compound; space group; system; method; remark; result
tetragonal ordered CoGa0.5Al0.5; P4/mmm; (110) plane strained biaxially by -1%; PBE+SOC; -; "density of states within about 0.2 eV of the Fermi energy 0.522 states/eV per atom; Fermi-surface average of vF 2.521 10⁵ m/s"
B2 IrAl; Pm-3m; 4 GPa; revTPSS; doubtful; density of states within about 0.2 eV of the Fermi energy 0.212 states/eV per atom
CoSe; P63/mmc; at 3 GPa; rSCAN; -; "density of states within about 0.2 eV of the Fermi energy 0.772 states/eV per atom; Fermi-surface average of vF 3.553 10⁵ m/s"
tetragonal Mn2ZnAl; P4/mmm; shear strain of +2.25% between the [110] and [001] directions; DFT (PBEsol); -; "density of states within about 0.2 eV of the Fermi energy 0.691 states/eV per atom; Fermi-surface average of vF 3.742 10⁵ m/s; spin polarization around the Fermi energy -46.40 %; maximum site-projected spin moment 2.447 Bohr magnetons; ΔE vs. the undeformed cell 2.571 meV/atom; shear stress 2.876 GPa"
orthorhombic Pb2SbVO6; Amm2; +2% [010] uniaxial strain; DFT (PBEsol); -; "density of states within about 0.2 eV of the Fermi energy 0.342 states/eV per atom; spin polarization around the Fermi energy 85.13 %; maximum site-projected spin moment 1.328 Bohr magnetons; ΔE vs. the undeformed cell 2.773 meV/atom; uniaxial stress σ (positive in tension) 3.505 GPa"
hexagonal NbWSe4; P-6m2; -; DFT (PBEsol); -; density of states within about 0.2 eV of the Fermi energy 0.460 states/eV per atom
TaSnS4; -; free-standing 2D crystal; DFT-LDA; -; density of states within about 0.2 eV of the Fermi energy 0.423 states/eV per atom
monoclinic MoReP2Cl2; Cm; -; DFT-LDA; -; density of states within about 0.2 eV of the Fermi energy 0.481 states/eV per atom
orthorhombic GeRuSe4; Cmmm; 2 GPa; rSCAN; -; density of states within about 0.2 eV of the Fermi energy 0.713 states/eV per atom
orthorhombic AuTe2I; Pmma; -; DFT-LDA; doubtful; density of states within about 0.2 eV of the Fermi energy 0.126 states/eV per atom
B19 TiPd; -; +4.5% [010] uniaxial strain; r2SCAN meta-GGA; -; "density of states within about 0.2 eV of the Fermi energy 1.222 states/eV per atom; Fermi-surface average of vF 2.746 10⁵ m/s; ΔE vs. the undeformed cell 17.81 meV/atom; uniaxial stress σ (positive in tension) 6.562 GPa"
rhombohedral Cr2AlNbSe6; R3; -; DFT-LDA; -; "density of states within about 0.2 eV of the Fermi energy 0.370 states/eV per atom; spin polarization around the Fermi energy -23.69 %; maximum site-projected spin moment 2.492 Bohr magnetons"
rhombohedral NiAg; R-3m; 1.5 GPa; PW91; doubtful; "density of states within about 0.2 eV of the Fermi energy 0.947 states/eV per atom; spin polarization around the Fermi energy -45.66 %"
Co2NiSi6; I4/mmm; -; BLYP; -; density of states within about 0.2 eV of the Fermi energy 0.263 states/eV per atom
hexagonal TaVC2; P-6m2; -; RPBE; -; density of states within about 0.2 eV of the Fermi energy 0.485 states/eV per atom
NbRh; Pmma; -; rev-vdW-DF2; -; "density of states within about 0.2 eV of the Fermi energy 1.017 states/eV per atom; Fermi-surface average of vF 4.035 10⁵ m/s"